DFT results

r²SCAN gives orthorhombic Y3Te2 (space group Pnma, orthorhombic) a net magnetization of 0.00 μ_B/atom. DFT-LDA gives a neutral Ga vacancy (Vac_Ga) in monoclinic V8GaC4 (space group C2/m, monoclinic) (μ_Ga at the Ga-rich limit) an energy of formation of 3.95 eV. r²SCAN+U predicts that a neutral O vacancy (V_O) in triclinic Li4FeNbW2O12 (space group P1, triclinic) has a total magnetic moment difference (cell with one vacancy minus perfect cell) of 0.00 μ_B. RPBE gives a (10-12) slab of trigonal LaAlSi2 (space group P-3m1, trigonal) a H adsorption energy (RPBE) of -0.23 eV.